scheelite-type LuVO4 (I41/a), Ag substituting for V, 1 in 4 | HSE06 (remark: doubtful) | theoretical widest gap near the Fermi level: 1.803 eV; vs experiment: undoped LuVO4 (I41/amd): band gap 3.8 eV (single crystal)
Al6Ge5 (R-3c), Pd_{Ge} center (4-fold site), 1 out of 20 | LDA (remark: doubtful: it includes the strain energy of another functional's geometry) | substitution energy: 0.1 eV